Computed values

HfCrCN (Imma) was studied in RPA@PBEsol (remark: doubtful: it includes the strain energy of another functional's geometry), where its ΔE relative to the I-4m2 configuration equals -5.890 meV atom⁻¹.
ordered In0.2Ga0.4Al0.4P (C222) was studied in LAK (remark: doubtful: it includes the strain energy of another functional's geometry), where its ΔE relative to the I-4m2 configuration equals -4.338 meV atom⁻¹.